First-principles data

TaMnPt2 [I4/mmm]; WC; density of states within about 0.2 eV of the Fermi level: 0.570 states/eV per atom; mean Fermi velocity: 4.785 10⁵ m/s; spin polarisation near the Fermi level: -19.90 %; largest spin moment on one atom: 2.754 μB
BaSrIrZn6 [P3m1]; r2SCAN meta-GGA; density of states within about 0.2 eV of the Fermi level: 0.448 states/eV per atom; shear modulus (Hill average): 16.28 GPa; Young's modulus (Hill average): 42.64 GPa; elastic constant C11: 49.63 GPa; elastic constant C12: 18.46 GPa; elastic constant C13: 38.12 GPa
Nb2Se [P4/nmm], (001) in-plane biaxial strain of +1%; r²SCAN+rVV10; density of states within about 0.2 eV of the Fermi level: 0.573 states/eV per atom
PdTaF6 [Fm-3m], at 2 GPa; r2SCAN meta-GGA (remark: doubtful: the average over energy may be far from the value at the Fermi level itself, and can even change the other way); density of states within about 0.2 eV of the Fermi level: 1.035 states/eV per atom